BaInSb [No. 8]
functional: r2SCAN+rVV10
mean electron mass: 0.51 m_e

Ga2TeS2 [Cc]
functional: r2SCAN+rVV10
mean electron mass: 0.31 m_e

BiAuOTe [No. 129]
functional: DFT-r2SCAN
mean electron mass: 0.18 m_e

Ag2InAsTe4 [I-4]
functional: r2SCAN+rVV10
mean electron mass: 0.37 m_e

ScCl3·6H2O [No. 14]
functional: r2SCAN+rVV10
mean electron mass: 50.00 m_e

AuAsF6 [No. 216]
functional: DFT-r2SCAN
mean electron mass: 0.58 m_e

NaSr4Sb3O12 [P21/c]
functional: DFT-r2SCAN
mean electron mass: 0.50 m_e

CsNaPuO3 [No. 11]
functional: DFT-r2SCAN
mean electron mass: 17.00 m_e

BaGeP2 [C2/c]
functional: r2SCAN+rVV10
mean electron mass: 0.42 m_e

Sb2OS2 [No. 12]
functional: r2SCAN+rVV10
mean electron mass: 0.49 m_e

ethylene glycol (C2H6O2)
functional: r2SCAN+rVV10
mean electron mass: 1.50 m_e

Cs3BaPb2F9 [P-3m1]
functional: DFT-r2SCAN
mean electron mass: 1.50 m_e

Cs2CrPu3O12 [R-3m]
functional: DFT-r2SCAN
mean electron mass: 3.60 m_e

Cs2(OH)F [No. 11]
functional: DFT-r2SCAN
mean electron mass: 0.43 m_e

Li4Y3SbSe8 [No. 166]
functional: DFT-r2SCAN
mean electron mass: 0.61 m_e

C3H5CuN4S [No. 14]
functional: r2SCAN+rVV10
mean electron mass: 7.70 m_e

CaHgSiO4·H2O [No. 9]
functional: DFT-r2SCAN
mean electron mass: 0.79 m_e

Ba2InMoO6 [No. 139]
functional: r2SCAN+U
mean electron mass: 2.70 m_e

C13H15O4P [No. 4]
functional: r2SCAN+rVV10
mean electron mass: 4.10 m_e

(C3H5ON2)(NO3) [No. 9]
functional: r2SCAN+rVV10
mean electron mass: 14.00 m_e

CsNbBr3Cl3 [No. 160]
functional: r2SCAN+rVV10
mean electron mass: 2.10 m_e

KSrSmBr6 [P-31c]
functional: r2SCAN+rVV10
mean electron mass: 3.90 m_e

Tl(SO4)(OH) [No. 1]
functional: DFT-r2SCAN
mean electron mass: 0.53 m_e

CaZn2F6 [C2/m]
functional: DFT-r2SCAN
mean electron mass: 0.56 m_e

NaCaLaH6 [No. 143]
functional: DFT-r2SCAN
mean electron mass: 1.30 m_e

Fr2PdC2 [No. 164]
functional: DFT-r2SCAN
mean electron mass: 0.48 m_e

Rb4BrClF2 [No. 74]
functional: r2SCAN+rVV10
mean electron mass: 0.44 m_e

LuHO [No. 216]
functional: DFT-r2SCAN
mean electron mass: 0.62 m_e

Mg2NiO3 [No. 164]
functional: r2SCAN+U
mean electron mass: 2.40 m_e

Pb2O3 [No. 31]
functional: DFT-r2SCAN
mean electron mass: 0.27 m_e

AgMgNiF6 [No. 15]
functional: r2SCAN+U
mean electron mass: 3.00 m_e

Na3PdGa3O8 [R-3m]
functional: DFT-r2SCAN
mean electron mass: 1.00 m_e